We ran transition-state theory on r2SCAN+rVV10 on the reaction F* + H* → HF(g) (recombinative desorption) at two bonded surface atoms (Si-F and Si-H) on otherwise H-covered Si(110) (1.25 nm² cell) (remark: this method missed its lab check on barriers; the products lie above the transition state) and found that its log₁₀ of the first-order rate constant for barrier crossing at 400 °C, in s⁻¹ is -9.5, its log₁₀ of the first-order rate constant for barrier crossing at 600 °C, in s⁻¹ is -4.3, its log₁₀ of the first-order rate constant for barrier crossing at 800 °C, in s⁻¹ is -1.0 and its log₁₀ of the first-order rate constant for barrier crossing at 1000 °C, in s⁻¹ is 1.3.